Calculated properties

Compound	Space group	Method	Remark	Result
BaOsSbO6	P312	MS2	doubtful: the gap is so narrow that the bands may be crossed or inverted	calculated band gap 0.09 eV
Ni3Cu2Al	C2/m	LDA	-	density of states within about 0.2 eV of the Fermi level 0.468 states/eV per atom